Calculations on B substituting for C (site 2 of 6) in SiC (Pm) (1 in 12) with DFT (PBE) yield a density of states N(E) averaged over approximately E$_{F}$ ± 0.4 eV of 0.040 states/eV per atom.
Calculations on an atomically thin sheet of Bi$_{4}$InSbTe$_{9}$ (Cm) (layer number N = 1) with r2SCAN+D4 (remark: doubtful) yield an electron affinity χ of 4.60 eV.
Calculations on InGaAsSb (R3m) with DFT (PBEsol) yield a density of states N(E) averaged over approximately E$_{F}$ ± 0.4 eV of 0.134 states/eV per atom.
Calculations on the AgCuAl (11$\bar{2}$0) surface (P3m1) (slab thickness = 7.0 Å) with revPBE+D3(BJ) (remark: doubtful: it includes the strain energy of another functional's geometry) yield a surface energy per unit area of 1.97 J/m^2.